Computed values

Crystal; Method; C33 [GPa]; C44 [GPa]; C66 [GPa]; lab value
chalcopyrite CdGeAs2; OFR2; 82.2; 40.8; 39.0; C33 86.6 GPa (single crystal), C44 42.1 GPa (chalcopyrite, single crystal, 290 K, ultrasonic wave velocity), C66 40.8 GPa (chalcopyrite, single crystal, 290 K, ultrasonic wave velocity)